ωB97M-V with measured sublimation enthalpies gives the reaction MoHCp(CO)3(g) + 5/2 N2H4(g) → Mo(s) + 5 HCN(g) + 3 CO(g) + 11/2 H2(g) (remark: this method missed its lab check) an enthalpy change of the reaction at 298 K of 4.69 eV.
ωB97M-V with measured sublimation enthalpies predicts that the reaction Ru(C6H6)(chd)(g) + 12 HCOOH(g) → Ru(s) + 24 CO(g) + 19 H2(g) (chd: 1,3-cyclohexadiene) (remark: this method missed its lab check) has an enthalpy change of the reaction at 298 K of 17.65 eV.
ωB97M-V with measured sublimation enthalpies gives the reaction 1/2 [RhCl(PF3)2]2(g) + 1/2 H2O(g) → Rh(s) + 2 PF3(g) + 1/4 O2(g) + HCl(g) (remark: this method missed its lab check) an enthalpy change of the reaction at 298 K of 1.80 eV.